When In2MoO6 [P42/mnm] is calculated with DFT (r2SCAN), the first-order pressure coefficient of the electronic gap is 11.2 meV/GPa, the computed volume deformation potential of the band gap aV is -2.10 eV, the computed volume deformation potential of the minimum direct band gap is -2.10 eV and the K is 188 GPa.

We ran DFT (r2SCAN) on O₄SeSn [Ima2, orthorhombic] and found that its stiffness coefficient c44 is 18.8 GPa, its stiffness coefficient c55 is 24.3 GPa and its stiffness coefficient c66 is 19.9 GPa.

When CuFePdPt [I-4m2, tetragonal] is calculated with DFT (r2SCAN), the bulk modulus is 200 GPa.

When BaLaAgS3 [Cmcm] is calculated with r²SCAN+rVV10 shifted to the HSE06 gap, the photon energy hν at the 1 per micron onset of direct absorption is 3.18 eV, the computed optical absorption onset relative to Eg is 0.51 eV, the photon energy hν at the 10 per micron onset of direct absorption is 3.88 eV, the direct absorption coefficient at 589 nm is 0.00 per μm and the limiting efficiency of a 0.5-micrometre-thick solar cell based on the direct absorption spectrum is 2.8 %.

When BaAu6Ge2 [P4/mmm] is calculated with DFT (r2SCAN), the average QTAIM charge of Ba is 1.35 e, the average QTAIM charge of Au is -0.27 e and the average QTAIM charge of Ge is 0.13 e.

We ran DFT (r2SCAN) on Ag₃PtY₂ [Pmm2, orthorhombic] and found that its average volume of yttrium atoms by Bader partitioning is 16.1 Å3, its average volume of platinum atoms by Bader partitioning is 26.4 Å3 and its average volume of silver atoms by Bader partitioning is 23.8 Å3.

We ran r²SCAN+rVV10 on C₁₀H₈N₄ [P-1, triclinic] and found that its electron DOS effective mass is 5.5 m_0, its Nc at 300 K is 3.2e+20 cm^-3, its energy of the next conduction band above the lowest one is 2.13 eV, its hole effective mass mp* is 6.4 m_0, its m*_DOS,h is 12 m_0 and its effective DOS Nv (T = 300 K) is 9.8e+20 cm^-3.

We ran DFT (r2SCAN) on Al₃Mg₂Zn [R-3m, rhombohedral] and found that its λ at the reflectance dip is 650 nm and its reflectance at the dip minimum is 79 %.